Computed values

compound	space group	case	method	remark	net spin magnetic moment per cell [Bohr magnetons]	largest atomic spin magnetic moment [Bohr magnetons]
chalcopyrite copper aluminum disulfide	-	Pt-on-Cu substitution, sublattice concentration 1/8	r²SCAN	-	0.998	0.456
Ba3Cu2O5S2Sc2	I4/mmm, No. 139	Pd-on-Cu substitution, sublattice concentration 1/4	r2SCAN+D3(BJ)	doubtful: the moment doesn't fit the electron count, so bands are partly filled on this k-mesh	0.750	0.221
Cu2GeTe4Zn	I-4, No. 82	Nb-on-Cu substitution (site 2 of 2), sublattice concentration 1/8	r²SCAN	doubtful: the moment doesn't fit the electron count, so bands are partly filled on this k-mesh	0.965	0.962
chalcopyrite zinc germanium arsenide	I-42d, No. 122	Nb-on-Ge substitution, sublattice concentration 1/10	r²SCAN	-	1	0.650